[PBEsol+U] Ba2SrCaTi4O12 [I4/mmm] (remark: doubtful: it includes the strain energy of another functional's geometry): ΔE_mix vs. P4/mmm BaSrTi2O6 and P4/mmm BaCaTi2O6 = 0.135 meV atom⁻¹